First-principles data

The neutral point defect S<sub>i</sub> in Pd<sub>3</sub>AgS<sub>4</sub> [P4<sub>2</sub>/m] (32-atom host supercell, chemical potentials taken from the elemental phases) was studied in PET-OMat-S (machine-learned potential), where its ΔE<sub>f</sub> equals 1.5 eV.
Within r2SCAN+D3(BJ)-ATM, the neutral point defect V<sub>Cu</sub> (site 3 of 3) in PtCu<sub>3</sub> [C2/m] (in the copper-rich limit, using a cell of 32 atoms) (remark: doubtful: it includes the strain energy of another functional's geometry) is found to have a ΔE<sub>f</sub> of 1.5 eV.
The neutral point defect V<sub>Sc</sub> (4-fold site) in Sc<sub>4</sub>GeO<sub>8</sub> [C2/m] (26-atom host supercell, chemical potentials taken from the elemental phases) was studied in LDA (remark: doubtful: it includes the strain energy of another functional's geometry), where its ΔE<sub>f</sub> equals 13.4 eV.
The neutral point defect N<sub>i</sub> in Fe<sub>2</sub>CoGa [P4/mmm] (32-atom host supercell, chemical potentials taken from the elemental phases) was studied in r2SCAN+rVV10, where its ΔE<sub>f</sub> equals 0.7 eV.